Within ωB97X-D3(BJ), gaseous SnFBr3 (name: tribromofluorotin) is found to have a zero-point vibrational energy of 0.127 eV, a lowest harmonic wavenumber ν̃_min of 67 cm-1 and a highest vibrational frequency in the harmonic approximation of 651 cm-1.
Within PBEsol, the [011]-oriented step edge on the (100) face of aluminium (Fm-3m) (no reconstruction, monolayer-high, from the (3 -1 1) vicinal surface with 4.3 Å wide terraces) is found to have a decrease in step formation energy per step period upon structural relaxation of 22 meV, an additional missing neighbours per period along the step compared with the terraces (within 3.41 Å) of 1, a period along the step edge of 2.84 Å and a h_step of 2.01 Å.
SiFCH3* dissociation to CH3* + SiF* over the Ru/Si-terminated CsCl-type RuSi(110) slab was studied in harmonic transition-state theory on RPBE//rev-vdW-DF2, where its lg(k_fwd/s⁻¹) at 200 °C equals -0.2, its lg(k_fwd/s⁻¹) at 300 °C equals 2.1, its lg(k_fwd/s⁻¹) at 400 °C equals 3.6 and its log10 of the backward rate constant in site⁻¹ s⁻¹ at 300 °C and unit coverages equals 9.0.
Randomly placed Ge atoms on Si sites in NiSi2 (Fm-3m) (12.1 per 100 lattice sites, or 18% of the Si sites) was studied in PBEsol, where its minimum Ge–Ge nearest-neighbor distance equals 2.70 Å, its shortest Ge–Ni distance equals 2.34 Å, its shortest Ge–Si distance equals 2.69 Å, its minimum Ni–Ni nearest-neighbor distance equals 3.69 Å, its shortest Ni–Si distance equals 2.27 Å and its minimum Si–Si nearest-neighbor distance equals 2.64 Å.